Simulation summary

crystal	space group	theory	result	experiment
Cs₂NaLuI₆ (cesium sodium lutetium iodide)	Fm3̄m, no. 225	r2SCAN+rVV10 shifted to the HSE06 gap	n(0) 1.90; ε_inf 3.61; refractive index at a wavelength of 589 nm 1.96; Abbe's number 22; photon energy hν at the 1 per micron onset of direct absorption 4.61 eV; computed blueshift of the absorption onset from the bandgap 0.20 eV	-
FeS2	C2/m	r2SCAN shifted to the HSE06 gap	n(0) 3.44; ε_inf 11.8; refractive index at a wavelength of 589 nm 3.87; long-wavelength birefringence 0.276; 589 nm birefringence 0.303; photon energy hν at the 1 per micron onset of direct absorption 2.64 eV	FeS2 (Pa-3): refractive index 2.6 (at 550 nm), electronic permittivity 19.8 (298 K)
CsH₃As₄O₁₂	P1, no. 1	r2SCAN shifted to the HSE06 gap	n(0) 1.67; ε_inf 2.79; refractive index at a wavelength of 589 nm 1.69; long-wavelength birefringence 0.033; 589 nm birefringence 0.032; Abbe's number 52	-
Ba3Ta2O8	R-3m	r2SCAN shifted to the HSE06 gap	n(0) 1.88; ε_inf 3.53; refractive index at a wavelength of 589 nm 1.91; long-wavelength birefringence 0.020; 589 nm birefringence 0.021; Abbe's number 44	-
K2AgNbS4	Fddd	r2SCAN+rVV10 shifted to the HSE06 gap	n(0) 2.21; ε_inf 4.87; refractive index at a wavelength of 589 nm 2.35; long-wavelength birefringence 0.124; 589 nm birefringence 0.146; Abbe's number 10	-
TlBi(SO₄)₂	R3̄, no. 148	r2SCAN shifted to the HSE06 gap	n(0) 1.82; ε_inf 3.31; refractive index at a wavelength of 589 nm 1.85; long-wavelength birefringence 0.014; 589 nm birefringence 0.016; Abbe's number 36	-
Mn3O2F4	Pmn21	r2SCAN+U shifted to the HSE06 gap	n(0) 2.38; ε_inf 5.64; refractive index at a wavelength of 589 nm 2.44; long-wavelength birefringence 0.238; 589 nm birefringence 1.155; photon energy hν at the 1 per micron onset of direct absorption 1.28 eV	-
C₈H₇ClO₃	P2₁, no. 4	r2SCAN+rVV10 shifted to the HSE06 gap	n(0) 1.73; ε_inf 2.98; refractive index at a wavelength of 589 nm 1.76; long-wavelength birefringence 0.237; 589 nm birefringence 0.265; Abbe's number 28	-